Computed values

We ran PET-OMAD-S (machine-learned potential) on the mercury beryllium sulfide HgBeS2 [#123] and found that its G_H is 37.73 GPa, its Hill-averaged Young's modulus is 99.61 GPa, its elastic tensor component C11 is 144.1 GPa, its elastic tensor component C12 is 64.75 GPa, its elastic tensor component C13 is 66.09 GPa and its elastic tensor component C33 is 148.9 GPa.